[PET-OMAD-S (machine-learned potential)] CsKNaAu₃Bi₂ (#160): G_H = 8.56 GPa, polycrystalline Young's modulus (Hill) = 22.27 GPa, highest Γ-point phonon frequency of the simulation cell = 166.9 cm-1, energy relative to the composition-weighted average of CsNa₂Au₃Bi₂ and CsK₂Au₃Bi₂ in their R3̄m forms = 11.09 meV per atom, Poisson's ratio (Hill) = 0.300, polycrystalline longitudinal sound velocity = 1.900 km s⁻¹
[BEEF-vdW] ordered HgBr₁.₅I₀.₅ (#8): G_H = 2.37 GPa, polycrystalline Young's modulus (Hill) = 6.02 GPa, Poisson's ratio (Hill) = 0.272